Calculations on Y3RhAg2In3 [P-62m] with DFT-r2SCAN yield a R(450 nm) of 45 %, a R(550 nm) of 50 %, a R(633 nm) of 55 % and a R(650 nm) of 54 %.